First-principles data

Zr₂Se₃S, two-dimensional structure
functional: HSE06 hybrid DFT
computed E_gap: 1.25 eV

GaTe, two-dimensional structure, ε_biax = +0.5% in plane
functional: PBE0@PBE
computed E_gap: 2.75 eV

Al₂Ta₅C₃ (#166), biaxial ε∥ = +2%, (0001) plane
functional: DFT (PBE)
electronic DOS in a window of about ±0.2 eV centered on the Fermi energy: 0.272 states/eV per atom
energy relative to the unstrained structure: 13.87 meV per atom
mean in-plane normal stress in the tension-positive convention: 7.383 GPa

MnTl2V2O8 (P4bm)
functional: PBE+U
lattice parameter a: 8.975 Å
lattice constant c: 5.728 Å

Mg₂Cd₂S₃Se (#156)
functional: DFT (PBEsol)
volume: 24.5 Å^3/atom

Ag₂GeS₃ (#36)
functional: DFT (PBEsol)
me*: 0.11 m_e

TiZrBa₂O₆ (#25)
functional: DFT (PBEsol)
volume: 13.8 Å^3/atom

MoSe2, sheet, +1.2% uniaxial strain in its plane, at right angles to a shortest lattice vector
functional: Stillinger-Weber (force field)
remark: without LO-TO splitting
top zone-centre optical mode: 404 cm-1